Calculated properties

According to MACE-MPA-0 (machine-learned potential), a Sc-for-Hf substitution (ScHf) in half-Heusler HfRhAs (1 in 8) has a substitution energy of -0.30 eV. According to PBEsol, Ta3ZnC2 (space group P63/mmc) has an average DOS within approximately ±0.4 eV of the Fermi level of 0.385 states/eV per atom. According to PBEsol, a Sc4RuZnGa2(10-10) slab (space group R-3m) (4.0 Å film) has a theoretical band-gap energy of 0.00 eV. According to optB88-vdW, a SrZn(001) slab (space group Pnma) (12.4 Å film) has an E_vac − E_F of 2.81 eV.